## amorphous InGaZnO4 of low density (4.75 g/cm³), O atom (bonded to 2 In and 1 Ga; 2.81 Å from the defect) at an O vacancy (charge +2; the missing O was bonded to 1 In and 2 Ga; nearest metals Ga at 1.9 Å, Ga at 2.0 Å, In at 2.4 Å, Ga at 3.3 Å and Ga at 3.5 Å)
HSE06 on r²SCAN geometries results
remark: such values missed their lab check; a learned potential made the glass
oxygen-17 quadrupolar coupling C_Q: 5.62 MHz